First-principles data

Formula	Space group	Functional	Calculated E_g [eV]
Zn4InHg3Al4	I4mm, No. 107	r²SCAN	0.00